formula	symmetry	system	theory	remark	result
TiGeSi(110) surface	F222, orthorhombic	4.3 Å slab	RPBE	doubtful	density of states N(E) averaged over approximately E_F ± 0.2 eV 0.450 states/eV per atom
CuCrBr4	P2/m	-	vdW-DF2	-	density of states N(E) averaged over approximately E_F ± 0.2 eV 0.608 states/eV per atom; spin polarization near the Fermi level 89.72 %; maximum spin magnetic moment on a single atom 3.348 μB
Li₂MgTl(110) surface	Fm-3m, cubic	4.7 Å slab	PW91	-	density of states N(E) averaged over approximately E_F ± 0.2 eV 0.470 states/eV per atom
HfTiN2	Pmmn	-	PW91	-	density of states N(E) averaged over approximately E_F ± 0.2 eV 0.364 states/eV per atom
Si₂C(010) surface	C222₁, orthorhombic	3.7 Å slab	BLYP	-	density of states N(E) averaged over approximately E_F ± 0.2 eV 0.408 states/eV per atom
tetragonal FeTe	P4/nmm	sheet, 2 layers	DFT (PBE)	-	density of states N(E) averaged over approximately E_F ± 0.2 eV 0.641 states/eV per atom; spin polarization near the Fermi level 8.66 %; maximum spin magnetic moment on a single atom 1.982 μB
B20 NiSi(001) surface	P2₁3, cubic	4.5 Å slab	DFT (PBE)	-	density of states N(E) averaged over approximately E_F ± 0.2 eV 0.399 states/eV per atom
Fe2O3	R-3c	(10-11) surface, 7.8 Å film	vdW-DF-C09	-	density of states N(E) averaged over approximately E_F ± 0.2 eV 0.675 states/eV per atom; spin polarization near the Fermi level -53.21 %; maximum spin magnetic moment on a single atom 2.588 μB
η2-AlCu	-	-	DFT-LDA	-	density of states N(E) averaged over approximately E_F ± 0.2 eV 0.197 states/eV per atom
TaNb₃(110) surface	Fm-3m, cubic	9.4 Å slab	DFT (PBEsol)	-	density of states N(E) averaged over approximately E_F ± 0.2 eV 1.370 states/eV per atom
Cu3Au-type ZrIr₃(111) surface	-	11.5 Å slab	PW91	-	density of states N(E) averaged over approximately E_F ± 0.2 eV 1.026 states/eV per atom
LiRh₂As(110) surface	Fm-3m, cubic	10.3 Å slab	BLYP	-	density of states N(E) averaged over approximately E_F ± 0.2 eV 0.494 states/eV per atom